Crystal, System, Method, Remark, H–O distance of the forming or breaking bond in the activated complex [Å], C–O distance of the forming or breaking bond in the activated complex [Å], C–H distance of the forming or breaking bond in the activated complex [Å]
a-SiO2 with a surface OH coverage of 4.1 per nm², "reaction [C4H10O2Si]H* + RuO4 → [C4H10O2Si]ORuO2(OH)* at a full inhibitor layer of butyltrihydroxysilane (bound by Si(nBu)(OH)3 + H* → SiC4H11O2* + H2O; 2.8 per nm²), 1.45 nm² supercell", r²SCAN+rVV10, one patch of a glass that a learned potential made; the slab has a lower form, 1.15, 2.36, 1.44